Cu2GeS3 (Imm2), substitutional Si on the Ge site, 1 of 5 replaced
functional: HISS
electronic density of states near the Fermi level (within about 0.4 eV): 0.004 states/eV per atom

FeAl2 intermetallic (P4/mmm), substitutional Zn on the Fe site, 1 of 8 replaced
functional: PBEsol+SOC
electronic density of states near the Fermi level (within about 0.4 eV): 0.540 states/eV per atom
cell spin magnetic moment: 2.414 Bohr magnetons
largest local magnetic moment (spin contribution): 0.897 Bohr magnetons
maximum absolute m_orb over all atomic sites: 0.067 Bohr magnetons

HfZr2CrN4 (I-4m2), neutral Hf vacancy, 32-atom cell
functional: DFT-PBEsol
electronic density of states near the Fermi level (within about 0.4 eV): 0.342 states/eV per atom
spin polarization near EF: 16.10 %
largest local magnetic moment (spin contribution): 2.378 Bohr magnetons

Ti2AlC MAX phase, substitutional W on the Al site, 1 of 8 replaced
functional: DFT-HSE06
electronic density of states near the Fermi level (within about 0.4 eV): 0.412 states/eV per atom

L12 PtCu3
functional: rVV10
electronic density of states near the Fermi level (within about 0.4 eV): 0.506 states/eV per atom

LaCu6In6 intermetallic (C2/m)
functional: HSE12s
electronic density of states near the Fermi level (within about 0.4 eV): 0.220 states/eV per atom

lanthanum aluminum germanide La3Al4Ge2 (C2/m), substitutional Sn on the Ge site, 1 of 6 replaced
functional: DFT-r2SCAN
electronic density of states near the Fermi level (within about 0.4 eV): 0.356 states/eV per atom

Pt3S2O2 (P4232)
functional: LAK
remark: doubtful
electronic density of states near the Fermi level (within about 0.4 eV): 0.782 states/eV per atom

La2AgBi intermetallic (P4/mmm), substitutional Cd on the Ag site, 1 of 8 replaced
functional: HSEsol
electronic density of states near the Fermi level (within about 0.4 eV): 0.702 states/eV per atom

Ti (P6/mmm), Li substituting for Ti (14-fold site), 11.1% Li
functional: DFT (LDA)
electronic density of states near the Fermi level (within about 0.4 eV): 1.116 states/eV per atom

Zr3O (R-3c), W substituting for Zr, 16.7% W
functional: DFT-r2SCAN
electronic density of states near the Fermi level (within about 0.4 eV): 0.633 states/eV per atom

Pt2Pd13 intermetallic (P-1), neutral Pd vacancy (site 1 of 7), supercell size: 30 atoms
functional: HISS
electronic density of states near the Fermi level (within about 0.4 eV): 1.113 states/eV per atom

calcium yttrium selenide CaY6Se8 (Fm-3m), neutral interstitial B, supercell size: 60 atoms
functional: SG4
remark: doubtful
electronic density of states near the Fermi level (within about 0.4 eV): 0.350 states/eV per atom

IrRhIn2 (P4/mmm), neutral Rh vacancy, 32-atom cell
functional: DFT-HSE06
electronic density of states near the Fermi level (within about 0.4 eV): 0.298 states/eV per atom

Au3Cu intermetallic (Pm-3m), substitutional Ta on the Au site, 1 of 24 replaced
functional: DFT (LDA)
electronic density of states near the Fermi level (within about 0.4 eV): 0.391 states/eV per atom

Ba2In4GeSn3 (P-4m2), neutral In vacancy (site 3 of 3), supercell size: 30 atoms
functional: DFT-PBEsol
electronic density of states near the Fermi level (within about 0.4 eV): 0.416 states/eV per atom

U2AsN2 (P-3m1), neutral As vacancy, supercell size: 30 atoms
functional: DFT-r2SCAN
electronic density of states near the Fermi level (within about 0.4 eV): 0.812 states/eV per atom
spin polarization near EF: 96.63 %
cell spin magnetic moment: 21 Bohr magnetons
largest local magnetic moment (spin contribution): 1.486 Bohr magnetons

CoCN2 (P63/mmc), neutral C antisite on the N site, supercell size: 32 atoms
functional: r2SCAN+rVV10
electronic density of states near the Fermi level (within about 0.4 eV): 0.322 states/eV per atom

calcium copper oxide Ca2CuO3 (Immm), substitutional Y on the Ca site, 10% Y substitution
functional: DFT-PBEsol
electronic density of states near the Fermi level (within about 0.4 eV): 0.174 states/eV per atom

Ba3Zn4Ga2 intermetallic (C2/m), substitutional Cd on the Zn site (next to 2 Ga and 1 Zn), 1 of 12 replaced
functional: SG4
electronic density of states near the Fermi level (within about 0.4 eV): 0.817 states/eV per atom

Co2Pt (I4/mmm), neutral Co vacancy, 27-atom cell
functional: DFT-HSE06
remark: doubtful: the cells may be in different spin or electronic states, so their differences needn't come from the stated change
electronic density of states near the Fermi level (within about 0.4 eV): 0.326 states/eV per atom
spin polarization near EF: -24.17 %
cell spin magnetic moment: 38.92 Bohr magnetons
largest local magnetic moment (spin contribution): 2.307 Bohr magnetons

TiRuAgAl intermetallic (I-4m2), neutral Ru antisite on the Ag site, supercell size: 36 atoms
functional: DFT-HSE06
electronic density of states near the Fermi level (within about 0.4 eV): 0.347 states/eV per atom

V7Cr intermetallic (I4/mmm)
functional: DFT-HSE06
electronic density of states near the Fermi level (within about 0.4 eV): 1.159 states/eV per atom

iron cobalt silicide Fe6CoSi (P4/mmm), neutral Co vacancy, supercell size: 32 atoms
functional: DFT-r2SCAN
electronic density of states near the Fermi level (within about 0.4 eV): 0.536 states/eV per atom
spin polarization near EF: -35.49 %
cell spin magnetic moment: 66.26 Bohr magnetons
largest local magnetic moment (spin contribution): 2.766 Bohr magnetons

tetragonal YSi2, substitutional Ag on the Y site, 10% Ag substitution
functional: DFT-HSE06
electronic density of states near the Fermi level (within about 0.4 eV): 0.350 states/eV per atom

MnCo5Ga6 intermetallic (Immm)
functional: DFT-PBEsol
electronic density of states near the Fermi level (within about 0.4 eV): 0.637 states/eV per atom
spin polarization near EF: -28.64 %
polycrystalline shear modulus in the Voigt-Reuss-Hill approximation: 63.99 GPa
isotropic Young's modulus in the Voigt–Reuss–Hill (VRH) scheme: 169.3 GPa
largest local magnetic moment (spin contribution): 1.572 Bohr magnetons
ν_VRH: 0.323

YFe2GeP (I4mm), neutral Ge antisite on the P site, supercell size: 25 atoms
functional: SCAN+rVV10
remark: doubtful: the average over energy may be far from the value at the Fermi level itself, and can even change the other way
electronic density of states near the Fermi level (within about 0.4 eV): 0.655 states/eV per atom

hexagonal close-packed Rb
functional: DFT-PBEsol
electronic density of states near the Fermi level (within about 0.4 eV): 0.880 states/eV per atom

Ta6CoSn2 intermetallic (P31m), substitutional Bi on the Sn site, 1 of 6 replaced
functional: TASK
electronic density of states near the Fermi level (within about 0.4 eV): 0.521 states/eV per atom

calcium ruthenium phosphide CaRu6P4 (P-6m2), neutral P vacancy (9-fold site), supercell size: 33 atoms
functional: DFT (LDA)
electronic density of states near the Fermi level (within about 0.4 eV): 0.786 states/eV per atom

MgSc4Cu5 intermetallic (P4/mmm), neutral Sc vacancy (site 1 of 2), supercell size: 40 atoms
functional: SCAN+rVV10
electronic density of states near the Fermi level (within about 0.4 eV): 0.642 states/eV per atom

In5GeSeS3 (Cm)
functional: DFT-r2SCAN
electronic density of states near the Fermi level (within about 0.4 eV): 0.242 states/eV per atom